Calculated properties

elemental ruthenium (space group P63/mmc, hexagonal), 10-atom triangular ruthenium adislands on the (0001) face, 6×6 cell, unreconstructed, 1 ML high in bulk stacking, all A-step edges (square microfacets) vs. all B-step edges (triangular microfacets) by RPBE on rescaled PBEsol geometries (remark: not checked against measurements; includes the corners and the periodic images) -> energy of the A-step island relative to the B-step island 1215 meV, energy difference between A-step and B-step islands (E_A − E_B) per atomic spacing of perimeter 90.6 meV